crystal & space group & system & theory & angle between two H–Zn bonds at the central hydrogen atom [°] \\
\hline
zinc blende ZnS & F-43m & H interstitial defect next to a Cl-for-S substitution, charge 0, C2v symmetry, atom: the defect's H, with 2 Zn as neighbours & r²SCAN & 155 \\